First-principles data

Within LDA, NiW in P4/mmm is found to have a lowest optical phonon at the zone centre (negative if imaginary) of 168.4 cm⁻¹.